First-principles data

ordered Sn0.5Ge0.25Si0.25 (space group I-42d, no. 122) | HSE06 | computed direct gap E_g^dir 0.59 eV | computed band gap including spin-orbit coupling 0.46 eV | computed SOC-corrected minimum direct gap 0.46 eV
molybdenum pentafluoride (space group Pbcm, no. 57) | HSE06 | computed direct gap E_g^dir 2.48 eV
NaBa3Pu2O9 (space group Cm, no. 8) | HSE06 | computed direct gap E_g^dir 2.56 eV
Ga2SiF6 (space group Pnnm, no. 58) | HSE06 | computed direct gap E_g^dir 5.07 eV | computed band gap including spin-orbit coupling 4.94 eV
Pm2Cl3 (space group C2/m, no. 12) | HSE06 (remark: 4f levels left out) | computed direct gap E_g^dir 1.17 eV
Rb3Cd2NiF9 (space group P-3m1, no. 164) | HSE06 | computed direct gap E_g^dir 5.25 eV
MgCrO(PO4) (space group C2/c, no. 15) | HSE06 | computed direct gap E_g^dir 4.09 eV
KNaHgS2 (space group Cmme, no. 67) | HSE06 | computed direct gap E_g^dir 3.14 eV | computed band gap including spin-orbit coupling 3.10 eV | computed SOC-corrected minimum direct gap 3.14 eV